First-principles data

cristobalite-like germanium diselenide (I-42d), B in an interstitial position (B_i) by DD-RSH-CAM (remark: the guest may have taken a host atom's site) => dNN(B–Se) at q = +2 2.02 angstrom, dNN(B–Se) at q = +1 2.01 angstrom
orthorhombic germanium monoselenide, Se-site B (B_Se) by DD-RSH-CAM (remark: this charge state isn't settled) => dNN(B–Se) at q = +3 1.98 angstrom, displacement of B from the lattice site in charge state +3 1.56 angstrom, dNN(B–Ge) at q = 0 2.12 angstrom, displacement of B from the lattice site in charge state 0 1.12 angstrom, dNN(B–Ge) at q = -2 2.10 angstrom, displacement of B from the lattice site in charge state -2 0.31 angstrom